DFT results

Formula  Space group  Method  Result  experiment
BaNi2Ir  R-3m  r²SCAN + spin-orbit coupling  magnetic anisotropy constant -2.47 MJ/m³; magnetic anisotropy energy -0.43 meV per magnetic atom  -
tetragonal MoNi12Sb3  P4/mmm, No. 123  r²SCAN + spin-orbit coupling  magnetic anisotropy constant 0.054 MJ/m³; magnetic anisotropy energy 0.0095 meV per magnetic atom  -
orthorhombic trimanganese silicide  Pmm2, No. 25  r²SCAN + spin-orbit coupling  magnetic anisotropy constant 0.0007 MJ/m³; magnetic anisotropy energy 0.0001 meV per magnetic atom  -
orthorhombic LaMnC2  Amm2, No. 38  r²SCAN + spin-orbit coupling  magnetic anisotropy constant 0.052 MJ/m³; magnetic anisotropy energy 0.019 meV per magnetic atom  -
monoclinic GeVTe6  C2/m, No. 12  r²SCAN + spin-orbit coupling  magnetic anisotropy constant 0.14 MJ/m³; magnetic anisotropy energy 0.20 meV per magnetic atom  -
orthorhombic ScCo2Al  Pmma, No. 51  r²SCAN + spin-orbit coupling  magnetic anisotropy constant 1.15 MJ/m³; magnetic anisotropy energy 0.22 meV per magnetic atom; magnetic anisotropy field 5.2 T; magnetic hardness parameter 2.17; bound on the energy product 61 kJ/m³  -
MnNi3  I4/mmm  r²SCAN + spin-orbit coupling  magnetic anisotropy constant 1.28 MJ/m³; magnetic anisotropy energy 0.090 meV per magnetic atom; magnetic anisotropy field 2.2 T; magnetic hardness parameter 0.86; bound on the energy product 431 kJ/m³  MnNi3 (L1_2, Pm-3m): magnetic anisotropy constant 0.03 MJ/m³
trigonal AcMnIO6  P312, No. 149  r²SCAN + spin-orbit coupling  magnetic anisotropy constant 0.018 MJ/m³; magnetic anisotropy energy 0.015 meV per magnetic atom  -
Ta2VB6  P6/mmm  r²SCAN + spin-orbit coupling  magnetic anisotropy constant 0.020 MJ/m³; magnetic anisotropy energy 0.010 meV per magnetic atom  -
orthorhombic SrMg2MnN4  Pmn21, No. 31  r²SCAN + spin-orbit coupling  magnetic anisotropy constant 0.0028 MJ/m³; magnetic anisotropy energy 0.0019 meV per magnetic atom  -
hexagonal Hf6MnSb2  P-62m, No. 189  r²SCAN + spin-orbit coupling  magnetic anisotropy constant 2.08 MJ/m³; magnetic anisotropy energy 2.4 meV per magnetic atom  -
tetragonal Zr2MnPt3Si4  P-4m2, No. 115  r²SCAN + spin-orbit coupling  magnetic anisotropy constant 0.30 MJ/m³; magnetic anisotropy energy 0.30 meV per magnetic atom  -
rhombohedral Ca3Ni7Ag2  R-3m, No. 166  r²SCAN + spin-orbit coupling  magnetic anisotropy constant 0.046 MJ/m³; magnetic anisotropy energy 0.0076 meV per magnetic atom  -
trigonal Ti3Fe8Al  P3m1, No. 156  r²SCAN + spin-orbit coupling  magnetic anisotropy constant 0.048 MJ/m³; magnetic anisotropy energy 0.0059 meV per magnetic atom  -
tetragonal Zr3MnRh2  P4/mmm, No. 123  r²SCAN + spin-orbit coupling  magnetic anisotropy constant 0.20 MJ/m³; magnetic anisotropy energy 0.13 meV per magnetic atom  -
FeCo5  P4/mmm  r²SCAN + spin-orbit coupling  magnetic anisotropy constant -0.31 MJ/m³; magnetic anisotropy energy -0.021 meV per magnetic atom  -
Ti8MnCu3  P4/mmm  r²SCAN + spin-orbit coupling  magnetic anisotropy constant -0.023 MJ/m³; magnetic anisotropy energy -0.027 meV per magnetic atom  -
orthorhombic Pd14PtAl  Amm2, No. 38  r²SCAN + spin-orbit coupling  magnetic anisotropy constant 0.17 MJ/m³; magnetic anisotropy energy 0.017 meV per magnetic atom; magnetic anisotropy field 2.0 T; magnetic hardness parameter 2.19; bound on the energy product 9 kJ/m³  -
orthorhombic V5Ga  Cmmm, No. 65  r²SCAN + spin-orbit coupling  magnetic anisotropy constant 0.032 MJ/m³; magnetic anisotropy energy 0.0055 meV per magnetic atom  -
tetragonal CoRh5Zn4  P4/mmm, No. 123  r²SCAN + spin-orbit coupling  magnetic anisotropy constant -0.44 MJ/m³; magnetic anisotropy energy -0.37 meV per magnetic atom  -
cubic TaFeRhAl  F-43m, No. 216  r²SCAN + spin-orbit coupling  magnetic anisotropy constant -1.14 MJ/m³; magnetic anisotropy energy -0.40 meV per magnetic atom  -
rhombohedral YCoNi2  R-3m, No. 166  r²SCAN + spin-orbit coupling  magnetic anisotropy constant 0.20 MJ/m³; magnetic anisotropy energy 0.072 meV per magnetic atom  -
V3Mn2Ru  P4/mmm  r²SCAN + spin-orbit coupling  magnetic anisotropy constant 0.27 MJ/m³; magnetic anisotropy energy 0.027 meV per magnetic atom  -
monoclinic V2SeS3  C2/m, No. 12  r²SCAN + spin-orbit coupling  magnetic anisotropy constant 0.18 MJ/m³; magnetic anisotropy energy 0.065 meV per magnetic atom; magnetic anisotropy field 2.2 T; magnetic hardness parameter 2.26; bound on the energy product 9 kJ/m³  -